Calculated properties

Within r2SCAN molecular dynamics, the P primary knock-on atom (PKA) in GaP (F-43m, No. 216) (14.3 eV PKA bonded to 4 Ga, 144-atom supercell, 0 K, recoil along [0.75 0.4 1], 54° from the direction to a bonded neighbor, impact parameter 1.3 Å relative to the P atom 3.6 Å ahead, single trajectory) is found to have a final N_vac(Ga) of 0.00, a final N_vac(P) of 0.00, a number of displaced atoms remaining (interstitial, off-site or antisite) of 2, a number of same-species replacements of 0.00 and a final PKA displacement of 1.4 Å.
Within DFT (PBEsol), the band of the C-C stretch of CH3 bonded to C (2 modes per cell) at the reacting site after the step O-H* + AlEt3 → O-AlEt2* + C2H6 on hydroxylated monoclinic HfO2(-111), with 2.3 terminal OH and 2.3 bridging OH per nm² (1.3 nm² cell) (remark: not checked against measurements; the product may have lower forms; rough, from few k-points) is found to have an in-plane IR intensity per cell (x + y) of 40 km/mol.
Within HSE06+D3(BJ)//r2SCAN+rVV10, a 2-atom Rh cluster on α-cristobalite SiO2(101) with 4.9 NH2 per nm² (unreacted with the surface) (remark: the same calculation in r2SCAN+rVV10 missed its lab check; may include a change of the surface itself; an atom lies within the surface; the surface is metastable, as it has a lower form) is found to have an E(heaped or upright) − E(flat-lying) of 0.80 eV.
Within r2SCAN meta-GGA, an O atom (neighbours Ga at 1.81 Å (which has 4 O), Zn at 2.08 Å (5 O), In at 2.14 Å (5 O); 2.91 Å from the defect) at interstitial H (charge -1; as H on metal; nearest metals Ga at 1.6 Å, Zn at 2.6 Å, Ga at 2.8 Å, Zn at 2.9 Å and In at 3.0 Å) in a-InGaZnO (In:Ga:Zn = 1:2:1) (remark: not checked against measurements; a learned potential made the glass; usually not the lowest form at this charge; includes a lasting rearrangement of the glass; without the cell's charged background, about 0.2 eV higher per unit of positive charge; with the core hole its sign may differ) is found to have an O 1s XPS binding energy shift (initial-state approximation) referenced to the mean of all O sites in the defect-free film of -0.11 eV and a ΔE_B(O 1s, initial state) with respect to the same site in the defect-free cell of -0.33 eV.
a Ga vacancy near the interface of SiO2 on the polar faces of GaN (3.3 Å into the GaN from interface 1, the Ga face, (0001), of GaN against SiO2, at a site bonded to 4 N) was studied in r2SCAN meta-GGA (remark: one site in one model; a broken-symmetry spin state; the same calculation in HSE06 missed its lab check), where its disproportionation energy U_eff for 2 D^q → D^(q+1) + D^(q−1), q = 0 equals 0.62 eV.
Within optB88-vdW//rev-vdW-DF2, the elementary step CH3CH(CH3)CH(CH3)CH3* → CH3CH(CH3)C(CH3)CH3* + H* at the Al/Ru-terminated (110) surface of RuAl (remark: not checked against measurements) is found to have a reaction energy relative to isolated adsorbed species, without coadsorbate interactions of 0.42 eV.
gaseous In(CH2SiMe3)Cl2 (name: dichloro(trimethylsilylmethyl)indium) was studied in binary-encounter-Bethe (BEB) theory on Hartree-Fock orbitals with an ωB97M-V threshold (remark: this method missed its lab check), where its peak total electron-impact ionisation cross-section equals 23.5 Å².
The etch step (*Ge)(*GeH)2Ge• + Br2(g) → (*Ge)(*GeH)2GeBr + Br(g) (the dangling bond taking Br from Br2) on H-terminated Ge(110) (one H per surface Ge atom) (simulation cell of 1.36 nm²) was studied in r2SCAN+rVV10 (remark: this method missed its lab check on barriers; no saddle was found; semilocal DFT tends to lower or remove radicals' barriers; the barrier from the intact adsorbed state is unknown), where its ΔE‡ relative to the initial state of the path equals 0.00 eV and its overall energy barrier (largest increase from any state to a subsequent one, including desorption) equals 0.66 eV.
bulk ZnSe (F-43m) in which 3.12% of the selenium sites are occupied by iodine (impurity density 6.9×10²⁰ cm⁻³) (periodically repeated neutral dopants, lattice constants fixed at the undoped r2SCAN values, no SOC) was studied in HSE06 on r2SCAN geometries (remark: this method missed its lab check), where its theoretical doping-induced change in the separation of the host-like conduction and valence band edges equals -0.036 eV.
An O atom (of a hydroxyl; neighbours Zn at 2.00 Å (which has 4 O), Zn at 2.01 Å (4 O), Zn at 2.04 Å (4 O); H at 0.975 Å; 0.98 Å from the defect) at interstitial H (charge -1; as a hydroxyl; nearest metals Zn at 2.2 Å, Zn at 2.4 Å, Zn at 2.4 Å, Zn at 2.4 Å and Zn at 2.8 Å) in amorphous Ga-Zn oxide (Ga:Zn = 1:5) was studied in LAK ΔSCF on r2SCAN geometries (remark: a learned potential made the glass; it may ionize in a larger cell; metals trap two of the electrons, and in HSE06 such forms are almost never as stable as charge +1; includes a lasting rearrangement of the glass; without the cell's charged background, about 0.2 eV higher per unit of positive charge), where its E_B(O 1s) − ⟨E_B(O 1s, defect-free film)⟩ equals 1.88 eV.
bulk BAs (F-43m) in which 1.56% of the arsenic sites are occupied by selenium (impurity density 5.7×10²⁰ cm⁻³) (periodically repeated neutral dopants, lattice constants fixed at the undoped r2SCAN values, no SOC) was studied in LAK on r2SCAN geometries (remark: the same calculation in HSE06 missed its lab check), where its height of the Fermi level above the valence band top equals 1.855 eV, its optical (conductivity) effective mass of electrons equals 0.355 m_0 and its unscreened Drude plasma energy equals 1.49 eV.
Within rev-vdW-DF2//r2SCAN+rVV10, the reaction Hf* + 4 F* + 2 PEt3(g) → Hf vacancy + HfF4(PEt3)2(g) at a top Hf atom (originally bonded to 6 F; already out on the surface, 6.3 Å from its lattice site) on fluorinated monoclinic HfO2(-111), with 18.3 F per nm² (in a rebuilt form of the surface, 1.31 nm² cell) (remark: not checked against measurements; the surface has many rebuilt forms, and lower ones may exist; the surface is metastable, as it has a lower form) is found to have an energy change of the overall reaction per etched atom of 0.36 eV.
Within ωB97M-V/SMD//B3LYP-D4, the Si–C cleavage reaction of SiF3-C(SiH3)3 (a cluster modeling SiC or SiCO) with HF in water (with 3 extra explicit water molecules and 1 M etchant, via an associative route) (remark: this method missed its lab check) is found to have a ΔG_RC relative to isolated reactants (T = 25 °C) of 29.0 kJ mol⁻¹, a G(TS1) − G(separated reactants) for Si–F bond formation with H transfer at 25 °C of 33.2 kJ mol⁻¹, a relative Gibbs energy of the intermediate adduct (25 °C, separated reactants taken as zero) of 8.3 kJ mol⁻¹, a Gibbs free energy of TS2 (Si–C bond cleavage with H transfer) relative to the separated reactants at 25 °C of 130.1 kJ mol⁻¹ and a Gibbs energy ΔG of the post-reactive complex relative to the reactants at infinite separation (25 °C) of -62.9 kJ mol⁻¹.
Within r2SCAN meta-GGA, an In atom (bonded to 6 O; 4.00 Å from the defect) at interstitial H (charge +1; as a hydroxyl; nearest metals Ga at 2.3 Å, Ga at 2.5 Å, In at 2.8 Å, Ga at 2.8 Å and In at 3.3 Å) in amorphous In-Ga oxide (In:Ga = 1:5) (remark: not checked against measurements; a learned potential made the glass; includes a lasting rearrangement of the glass; without the cell's charged background, about 0.2 eV higher per unit of positive charge; with the core hole its sign may differ) is found to have an In 1s XPS binding energy shift (initial-state approximation) referenced to the mean of all In sites in the defect-free film of -0.06 eV and a ΔE_B(In 1s, initial state) with respect to the same site in the defect-free cell of -0.14 eV.
Nb on Zr's site next to interstitial F in monoclinic ZrO2 (P21/c) (charge -2, spin 1, about C1 symmetry, nucleus: Zr with 7 O at 2.03 to 2.30 Å, 3.39 Å from the atom with the most spin) was studied in HSE06 hybrid DFT (remark: hardly checked against measurements for such a metal; the isotropic part lacks core polarization), where its ⁹¹Zr anisotropic hyperfine coupling constant b (A∥ = a + 2b) equals 0.23 MHz.
Interstitial B (B_i) diffusion in MoSi2 (I4/mmm, No. 139) was studied in PBEsol on rescaled r2SCAN geometries (remark: not checked against measurements), where its diffusion barrier along [001] without ZPE correction equals 2.19 eV and its E_m along [001] (incl. r2SCAN ZPE) equals 2.16 eV.